Computed values

Crystal & Case & Theory & Bader charge of the adsorbate, summed over its original atoms [e] & Work function change upon adsorption [eV] & Adsorbate spin magnetic moment from Hirshfeld partitioning (absolute value) [μB] \\
\hline
Cl2/Ni(111), clean surface & coverage 1.20 per nm², reacted: split into 2 × Cl (on Ni), 1 Cl-Cl bond opened & r2SCAN+rVV10 & -1.02 & 0.05 & 0.15 \\